Rb2CN2 in C2/m
functional: DFT (r2SCAN)
valence-band separation E_v1 − E_v2: 0.03 eV

β-BHO₂
functional: r²SCAN+rVV10
valence-band separation E_v1 − E_v2: 0.00 eV

Br₆CsLaSn in P312
functional: r²SCAN+rVV10
valence-band separation E_v1 − E_v2: 1.19 eV

ordered K₀.₅Na₀.₅PbF₃ in P2₁/c
functional: DFT (r2SCAN)
valence-band separation E_v1 − E_v2: 0.00 eV

AgCd₂InSe₄ in I-42m
functional: r²SCAN+rVV10
valence-band separation E_v1 − E_v2: 0.03 eV

C₁₈H₂₈Cl₄N₄O₁₀S₂Zn in P-1
functional: r²SCAN+rVV10
valence-band separation E_v1 − E_v2: 0.03 eV

AcLiS₃Sr in P2₁/m
functional: r²SCAN+rVV10
valence-band separation E_v1 − E_v2: 0.17 eV

C₁₅H₁₈O₇ in P2₁
functional: r²SCAN+rVV10
valence-band separation E_v1 − E_v2: 0.00 eV

CN₆O in Pnma
functional: r²SCAN+rVV10
valence-band separation E_v1 − E_v2: 0.00 eV

B₃N₆NaRa₄ in Im-3m
functional: DFT (r2SCAN)
valence-band separation E_v1 − E_v2: 0.00 eV

Al₆Ca₄O₁₆W in I-4
functional: DFT (r2SCAN)
valence-band separation E_v1 − E_v2: 0.05 eV

HgI₂O₂Sr₂ in C2/m
functional: r²SCAN+rVV10
valence-band separation E_v1 − E_v2: 0.14 eV

AgAs₂InRb₂ in Ibam
functional: r²SCAN+rVV10
valence-band separation E_v1 − E_v2: 0.00 eV

antifluorite Li₂Te
functional: DFT (r2SCAN)
valence-band separation E_v1 − E_v2: 0.00 eV

C₄H₁₈B₁₀N₂ in C2/c
functional: r²SCAN+rVV10
valence-band separation E_v1 − E_v2: 0.12 eV

C9H18Cl2N6OS in P-1
functional: r²SCAN+rVV10
valence-band separation E_v1 − E_v2: 0.05 eV

ClSiTe in C2/m
functional: r²SCAN+rVV10
valence-band separation E_v1 − E_v2: 1.37 eV

Cl₇In₂RbSn₂ in Imm2
functional: r²SCAN+rVV10
valence-band separation E_v1 − E_v2: 0.22 eV

NbO₆RbTe in Imma
functional: DFT (r2SCAN)
valence-band separation E_v1 − E_v2: 0.00 eV

FNSr₂ in R-3m
functional: DFT (r2SCAN)
valence-band separation E_v1 − E_v2: 0.01 eV

Cs3SrPb2Cl9 in P-3m1
functional: r²SCAN+rVV10
valence-band separation E_v1 − E_v2: 1.47 eV

AuH₄Rb₅ in C2/m
functional: r²SCAN+rVV10
valence-band separation E_v1 − E_v2: 0.07 eV

LiAgGa2Te4 in I-4
functional: r²SCAN+rVV10
valence-band separation E_v1 − E_v2: 0.07 eV

Na2Pb(SeO4)2 in R-3m
functional: DFT (r2SCAN)
valence-band separation E_v1 − E_v2: 0.66 eV